First-principles data

HSE06 + SOC predicts that electron carriers in Y2Cu2O2TeSe in P4mm has a Seebeck coefficient S at T = 300 K and doping concentration 1e+18 cm⁻³ of -354 μV/K, a Seebeck coefficient S at T = 300 K and doping concentration 1e+19 cm⁻³ of -170 μV/K, a Seebeck coefficient S at T = 300 K and doping concentration 1e+20 cm⁻³ of -53 μV/K and a Seebeck coefficient S at T = 300 K and doping concentration 1e+21 cm⁻³ of -56 μV/K. r²SCAN + SOC predicts that electron carriers in Ag2In2GeSe6 in Cc (remark: The undoped crystal's own electrons and holes change the coefficient by 10 μV/K or more up to 10¹⁸ per cm³ at 900 K, and the second set's often at heavier doping and lower temperature too. Those values hang on the gap, and on giving electrons and holes the same relaxation time. r2SCAN usually makes a gap too narrow. HSE06 gives these bands a gap of 1.34 eV) has a Seebeck coefficient S at T = 300 K and doping concentration 1e+18 cm⁻³ of -278 μV/K, a Seebeck coefficient S at T = 300 K and doping concentration 1e+19 cm⁻³ of -112 μV/K and a Seebeck coefficient S at T = 300 K and doping concentration 1e+20 cm⁻³ of -36 μV/K. HSE06 + SOC gives holes in chalcopyrite ZnSnN2 a Seebeck coefficient S at T = 300 K and doping concentration 1e+18 cm⁻³ of 609 μV/K, a Seebeck coefficient S at T = 300 K and doping concentration 1e+19 cm⁻³ of 412 μV/K, a Seebeck coefficient S at T = 300 K and doping concentration 1e+20 cm⁻³ of 224 μV/K and a Seebeck coefficient S at T = 300 K and doping concentration 1e+21 cm⁻³ of 78 μV/K. HSE06 + SOC gives holes in KAlF4 in P4/mmm (remark: The holes are so heavy that they may hop rather than move in bands, which the calculation assumes) a Seebeck coefficient S at T = 300 K and doping concentration 1e+18 cm⁻³ of 811 μV/K, a Seebeck coefficient S at T = 300 K and doping concentration 1e+19 cm⁻³ of 613 μV/K, a Seebeck coefficient S at T = 300 K and doping concentration 1e+20 cm⁻³ of 415 μV/K and a Seebeck coefficient S at T = 300 K and doping concentration 1e+21 cm⁻³ of 226 μV/K. HSE06 + SOC gives electron carriers in chalcopyrite MgGeSb2 a Seebeck coefficient S at T = 300 K and doping concentration 1e+18 cm⁻³ of -411 μV/K, a Seebeck coefficient S at T = 300 K and doping concentration 1e+19 cm⁻³ of -239 μV/K, a Seebeck coefficient S at T = 300 K and doping concentration 1e+20 cm⁻³ of -128 μV/K and a Seebeck coefficient S at T = 300 K and doping concentration 1e+21 cm⁻³ of -46 μV/K. r²SCAN + SOC predicts that holes in LiSrAs (lithium strontium arsenide) in Pnma has a Seebeck coefficient S at T = 300 K and doping concentration 1e+18 cm⁻³ of 407 μV/K, a Seebeck coefficient S at T = 300 K and doping concentration 1e+19 cm⁻³ of 224 μV/K, a Seebeck coefficient S at T = 300 K and doping concentration 1e+20 cm⁻³ of 97 μV/K and a Seebeck coefficient S at T = 300 K and doping concentration 1e+21 cm⁻³ of 38 μV/K. HSE06 + SOC predicts that electron carriers in Ca3Ga2O6 (calcium gallium oxide) in I4/mmm has a Seebeck coefficient S at T = 300 K and doping concentration 1e+18 cm⁻³ of -393 μV/K, a Seebeck coefficient S at T = 300 K and doping concentration 1e+19 cm⁻³ of -204 μV/K and a Seebeck coefficient S at T = 300 K and doping concentration 1e+20 cm⁻³ of -69 μV/K. HSE06 + SOC gives electron carriers in TlZrF5 (thallium zirconium fluoride) in P21/c a Seebeck coefficient S at T = 300 K and doping concentration 1e+18 cm⁻³ of -587 μV/K, a Seebeck coefficient S at T = 300 K and doping concentration 1e+19 cm⁻³ of -390 μV/K, a Seebeck coefficient S at T = 300 K and doping concentration 1e+20 cm⁻³ of -204 μV/K and a Seebeck coefficient S at T = 300 K and doping concentration 1e+21 cm⁻³ of -70 μV/K. r²SCAN + SOC predicts that holes in Ge7Si25 in P1 (remark: The undoped crystal's own electrons and holes change the coefficient by 10 μV/K or more up to 10¹⁸ per cm³ at 600 K and up to 10¹⁹ at 900 K, and the second set's often at heavier doping and lower temperature too. Those values hang on the gap, and on giving electrons and holes the same relaxation time. r2SCAN usually makes a gap too narrow. HSE06 gives these bands a gap of 1.03 eV) has a Seebeck coefficient S at T = 300 K and doping concentration 1e+18 cm⁻³ of 440 μV/K, a Seebeck coefficient S at T = 300 K and doping concentration 1e+19 cm⁻³ of 253 μV/K, a Seebeck coefficient S at T = 300 K and doping concentration 1e+20 cm⁻³ of 111 μV/K and a Seebeck coefficient S at T = 300 K and doping concentration 1e+21 cm⁻³ of 34 μV/K. HSE06 + SOC predicts that electrons in RhPO4 in Imma has a Seebeck coefficient S at T = 300 K and doping concentration 1e+18 cm⁻³ of -656 μV/K, a Seebeck coefficient S at T = 300 K and doping concentration 1e+19 cm⁻³ of -459 μV/K, a Seebeck coefficient S at T = 300 K and doping concentration 1e+20 cm⁻³ of -270 μV/K and a Seebeck coefficient S at T = 300 K and doping concentration 1e+21 cm⁻³ of -89 μV/K. r²SCAN + SOC gives holes in SrGa2B2O7 in Cmcm (remark: The holes are so heavy that they may hop rather than move in bands, which the calculation assumes) a Seebeck coefficient S at T = 300 K and doping concentration 1e+18 cm⁻³ of 759 μV/K, a Seebeck coefficient S at T = 300 K and doping concentration 1e+19 cm⁻³ of 561 μV/K, a Seebeck coefficient S at T = 300 K and doping concentration 1e+20 cm⁻³ of 364 μV/K and a Seebeck coefficient S at T = 300 K and doping concentration 1e+21 cm⁻³ of 177 μV/K. HSE06 + SOC gives holes in stephanite (Ag5SbS4) a Seebeck coefficient S at T = 300 K and doping concentration 1e+18 cm⁻³ of 563 μV/K, a Seebeck coefficient S at T = 300 K and doping concentration 1e+19 cm⁻³ of 369 μV/K, a Seebeck coefficient S at T = 300 K and doping concentration 1e+20 cm⁻³ of 199 μV/K and a Seebeck coefficient S at T = 300 K and doping concentration 1e+21 cm⁻³ of 59 μV/K. r²SCAN + SOC predicts that electron carriers in GaNbO4 (gallium niobium oxide) in P2/c has a Seebeck coefficient S at T = 300 K and doping concentration 1e+18 cm⁻³ of -595 μV/K, a Seebeck coefficient S at T = 300 K and doping concentration 1e+19 cm⁻³ of -398 μV/K, a Seebeck coefficient S at T = 300 K and doping concentration 1e+20 cm⁻³ of -213 μV/K and a Seebeck coefficient S at T = 300 K and doping concentration 1e+21 cm⁻³ of -103 μV/K. r²SCAN + SOC predicts that holes in LiAlSe2 (lithium aluminum selenide) in Pna21 has a Seebeck coefficient S at T = 300 K and doping concentration 1e+18 cm⁻³ of 516 μV/K, a Seebeck coefficient S at T = 300 K and doping concentration 1e+19 cm⁻³ of 323 μV/K, a Seebeck coefficient S at T = 300 K and doping concentration 1e+20 cm⁻³ of 163 μV/K and a Seebeck coefficient S at T = 300 K and doping concentration 1e+21 cm⁻³ of 61 μV/K. r²SCAN + SOC predicts that electron carriers in Ca4BiSbS in I4mm (remark: The undoped crystal's own electrons and holes change the coefficient by 10 μV/K or more up to 10¹⁸ per cm³ at 900 K, and the second set's often at heavier doping and lower temperature too. Those values hang on the gap, and on giving electrons and holes the same relaxation time. r2SCAN usually makes a gap too narrow. HSE06 gives these bands a gap of 1.03 eV) has a Seebeck coefficient S at T = 300 K and doping concentration 1e+18 cm⁻³ of -390 μV/K, a Seebeck coefficient S at T = 300 K and doping concentration 1e+19 cm⁻³ of -208 μV/K, a Seebeck coefficient S at T = 300 K and doping concentration 1e+20 cm⁻³ of -111 μV/K and a Seebeck coefficient S at T = 300 K and doping concentration 1e+21 cm⁻³ of -39 μV/K. r²SCAN + SOC gives electron carriers in CuC2N3 in Cmcm a Seebeck coefficient S at T = 300 K and doping concentration 1e+18 cm⁻³ of -456 μV/K, a Seebeck coefficient S at T = 300 K and doping concentration 1e+19 cm⁻³ of -262 μV/K, a Seebeck coefficient S at T = 300 K and doping concentration 1e+20 cm⁻³ of -98 μV/K and a Seebeck coefficient S at T = 300 K and doping concentration 1e+21 cm⁻³ of -32 μV/K. r²SCAN + SOC predicts that electron carriers in CuRhSnS4 (copper rhodium tin sulfide) in Imma (remark: The undoped crystal's own electrons and holes change the coefficient by 10 μV/K or more up to 10¹⁹ per cm³ at 900 K, and the second set's often at heavier doping and lower temperature too. Those values hang on the gap, and on giving electrons and holes the same relaxation time. r2SCAN usually makes a gap too narrow. HSE06 gives these bands a gap of 1.55 eV) has a Seebeck coefficient S at T = 300 K and doping concentration 1e+18 cm⁻³ of -529 μV/K, a Seebeck coefficient S at T = 300 K and doping concentration 1e+19 cm⁻³ of -334 μV/K, a Seebeck coefficient S at T = 300 K and doping concentration 1e+20 cm⁻³ of -162 μV/K and a Seebeck coefficient S at T = 300 K and doping concentration 1e+21 cm⁻³ of -54 μV/K. HSE06 + SOC gives holes in KScH2As2O8 in C2/c (remark: The holes are so heavy that they may hop rather than move in bands, which the calculation assumes) a Seebeck coefficient S at T = 300 K and doping concentration 1e+18 cm⁻³ of 771 μV/K, a Seebeck coefficient S at T = 300 K and doping concentration 1e+19 cm⁻³ of 572 μV/K, a Seebeck coefficient S at T = 300 K and doping concentration 1e+20 cm⁻³ of 374 μV/K and a Seebeck coefficient S at T = 300 K and doping concentration 1e+21 cm⁻³ of 181 μV/K. r²SCAN + SOC predicts that holes in CaSO4·2H2O gypsum (remark: The holes are so heavy that they may hop rather than move in bands, which the calculation assumes) has a Seebeck coefficient S at T = 300 K and doping concentration 1e+18 cm⁻³ of 820 μV/K, a Seebeck coefficient S at T = 300 K and doping concentration 1e+19 cm⁻³ of 621 μV/K, a Seebeck coefficient S at T = 300 K and doping concentration 1e+20 cm⁻³ of 423 μV/K and a Seebeck coefficient S at T = 300 K and doping concentration 1e+21 cm⁻³ of 225 μV/K. HSE06 + SOC gives holes in Nb2P4O15 in P21 (remark: The holes are so heavy that they may hop rather than move in bands, which the calculation assumes) a Seebeck coefficient S at T = 300 K and doping concentration 1e+18 cm⁻³ of 756 μV/K, a Seebeck coefficient S at T = 300 K and doping concentration 1e+19 cm⁻³ of 557 μV/K, a Seebeck coefficient S at T = 300 K and doping concentration 1e+20 cm⁻³ of 358 μV/K and a Seebeck coefficient S at T = 300 K and doping concentration 1e+21 cm⁻³ of 153 μV/K. r²SCAN + SOC predicts that electron carriers in Bi3In5S12 (bismuth indium sulfide) in C2/m has a Seebeck coefficient S at T = 300 K and doping concentration 1e+18 cm⁻³ of -549 μV/K, a Seebeck coefficient S at T = 300 K and doping concentration 1e+19 cm⁻³ of -353 μV/K, a Seebeck coefficient S at T = 300 K and doping concentration 1e+20 cm⁻³ of -168 μV/K and a Seebeck coefficient S at T = 300 K and doping concentration 1e+21 cm⁻³ of -40 μV/K. r²SCAN + SOC gives holes in pavonite (AgBi3S5) (remark: The undoped crystal's own electrons and holes change the coefficient by 10 μV/K or more up to 10¹⁹ per cm³ at 600 K and up to 10²⁰ at 900 K, and the second set's often at heavier doping and lower temperature too. Those values, of which some even have their sign reversed, hang on the gap, and on giving electrons and holes the same relaxation time. r2SCAN usually makes a gap too narrow. HSE06 gives these bands a gap of 0.64 eV) a Seebeck coefficient S at T = 300 K and doping concentration 1e+18 cm⁻³ of 478 μV/K, a Seebeck coefficient S at T = 300 K and doping concentration 1e+19 cm⁻³ of 286 μV/K, a Seebeck coefficient S at T = 300 K and doping concentration 1e+20 cm⁻³ of 139 μV/K and a Seebeck coefficient S at T = 300 K and doping concentration 1e+21 cm⁻³ of 71 μV/K. r²SCAN + SOC predicts that holes in MgZrPt2Sb2 (magnesium zirconium platinum antimonide) in I-42d (remark: The undoped crystal's own electrons and holes change the coefficient by 10 μV/K or more up to 10¹⁹ per cm³ at 600 K and up to 10¹⁹ at 900 K, and the second set's often at heavier doping and lower temperature too. Those values hang on the gap, and on giving electrons and holes the same relaxation time. HSE06 gives these bands a gap of 0.46 eV) has a Seebeck coefficient S at T = 300 K and doping concentration 1e+18 cm⁻³ of 319 μV/K, a Seebeck coefficient S at T = 300 K and doping concentration 1e+19 cm⁻³ of 162 μV/K, a Seebeck coefficient S at T = 300 K and doping concentration 1e+20 cm⁻³ of 83 μV/K and a Seebeck coefficient S at T = 300 K and doping concentration 1e+21 cm⁻³ of 29 μV/K. r²SCAN + SOC predicts that electron carriers in Ca3Al2Si2 (calcium aluminum silicide) in Immm (remark: The undoped crystal's own electrons and holes change the coefficient by 10 μV/K or more up to 10²¹ per cm³ at 300 K, up to 10²¹ at 600 K and up to 10²¹ at 900 K, and the second set's often at heavier doping and lower temperature too. Those values, of which some even have their sign reversed, hang on the overlap, and on giving electrons and holes the same relaxation time. r2SCAN can close a real gap. HSE06 gives these bands no gap) has a Seebeck coefficient S at T = 300 K and doping concentration 1e+18 cm⁻³ of 0 μV/K, a Seebeck coefficient S at T = 300 K and doping concentration 1e+19 cm⁻³ of 0 μV/K, a Seebeck coefficient S at T = 300 K and doping concentration 1e+20 cm⁻³ of 0 μV/K and a Seebeck coefficient S at T = 300 K and doping concentration 1e+21 cm⁻³ of 1 μV/K. r²SCAN + SOC gives electrons in Ba3HfTi2O9 in P-3m1 a Seebeck coefficient S at T = 300 K and doping concentration 1e+18 cm⁻³ of -616 μV/K, a Seebeck coefficient S at T = 300 K and doping concentration 1e+19 cm⁻³ of -419 μV/K, a Seebeck coefficient S at T = 300 K and doping concentration 1e+20 cm⁻³ of -233 μV/K and a Seebeck coefficient S at T = 300 K and doping concentration 1e+21 cm⁻³ of -91 μV/K. HSE06 + SOC predicts that electron carriers in Mg5ZnN4 (magnesium zinc nitride) in Pmmn has a Seebeck coefficient S at T = 300 K and doping concentration 1e+18 cm⁻³ of -288 μV/K, a Seebeck coefficient S at T = 300 K and doping concentration 1e+19 cm⁻³ of -116 μV/K and a Seebeck coefficient S at T = 300 K and doping concentration 1e+20 cm⁻³ of -30 μV/K. HSE06 + SOC gives electron carriers in Tl2HgGeTe4 in I-42m a Seebeck coefficient S at T = 300 K and doping concentration 1e+18 cm⁻³ of -370 μV/K, a Seebeck coefficient S at T = 300 K and doping concentration 1e+19 cm⁻³ of -184 μV/K, a Seebeck coefficient S at T = 300 K and doping concentration 1e+20 cm⁻³ of -64 μV/K and a Seebeck coefficient S at T = 300 K and doping concentration 1e+21 cm⁻³ of -32 μV/K. HSE06 + SOC predicts that electrons in Mg3Sb2 in P-3m1 has a Seebeck coefficient S at T = 300 K and doping concentration 1e+18 cm⁻³ of -467 μV/K, a Seebeck coefficient S at T = 300 K and doping concentration 1e+19 cm⁻³ of -275 μV/K, a Seebeck coefficient S at T = 300 K and doping concentration 1e+20 cm⁻³ of -115 μV/K and a Seebeck coefficient S at T = 300 K and doping concentration 1e+21 cm⁻³ of -38 μV/K. HSE06 + SOC predicts that holes in NaSn2(PO4)3 in R-3 (remark: The holes are so heavy that they may hop rather than move in bands, which the calculation assumes) has a Seebeck coefficient S at T = 300 K and doping concentration 1e+18 cm⁻³ of 740 μV/K, a Seebeck coefficient S at T = 300 K and doping concentration 1e+19 cm⁻³ of 541 μV/K, a Seebeck coefficient S at T = 300 K and doping concentration 1e+20 cm⁻³ of 342 μV/K and a Seebeck coefficient S at T = 300 K and doping concentration 1e+21 cm⁻³ of 140 μV/K. r²SCAN + SOC gives holes in W3MoTe2Se6 in P-6m2 (remark: The undoped crystal's own electrons and holes change the coefficient by 10 μV/K or more up to 10¹⁸ per cm³ at 600 K and up to 10¹⁹ at 900 K, and the second set's often at heavier doping and lower temperature too. Those values, of which some even have their sign reversed, hang on the gap, and on giving electrons and holes the same relaxation time. r2SCAN usually makes a gap too narrow. HSE06 gives these bands a gap of 1.08 eV) a Seebeck coefficient S at T = 300 K and doping concentration 1e+18 cm⁻³ of 604 μV/K, a Seebeck coefficient S at T = 300 K and doping concentration 1e+19 cm⁻³ of 406 μV/K, a Seebeck coefficient S at T = 300 K and doping concentration 1e+20 cm⁻³ of 206 μV/K and a Seebeck coefficient S at T = 300 K and doping concentration 1e+21 cm⁻³ of 31 μV/K. r²SCAN + SOC predicts that holes in HfZnPN in R-3m (remark: The undoped crystal's own electrons and holes change the coefficient by 10 μV/K or more up to 10¹⁹ per cm³ at 600 K and up to 10²⁰ at 900 K, and the second set's often at heavier doping and lower temperature too. Those values hang on the gap, and on giving electrons and holes the same relaxation time. r2SCAN usually makes a gap too narrow. HSE06 gives these bands a gap of 0.78 eV) has a Seebeck coefficient S at T = 300 K and doping concentration 1e+18 cm⁻³ of 421 μV/K, a Seebeck coefficient S at T = 300 K and doping concentration 1e+19 cm⁻³ of 239 μV/K, a Seebeck coefficient S at T = 300 K and doping concentration 1e+20 cm⁻³ of 107 μV/K and a Seebeck coefficient S at T = 300 K and doping concentration 1e+21 cm⁻³ of 18 μV/K. r²SCAN + SOC predicts that electrons in MgCdSn2As4 in I-4 (remark: The undoped crystal's own electrons and holes change the coefficient by 10 μV/K or more up to 10¹⁸ per cm³ at 900 K, and the second set's often at heavier doping and lower temperature too. Those values hang on the gap, and on giving electrons and holes the same relaxation time. r2SCAN usually makes a gap too narrow. HSE06 gives these bands a gap of 0.80 eV) has a Seebeck coefficient S at T = 300 K and doping concentration 1e+18 cm⁻³ of -140 μV/K and a Seebeck coefficient S at T = 300 K and doping concentration 1e+19 cm⁻³ of -45 μV/K.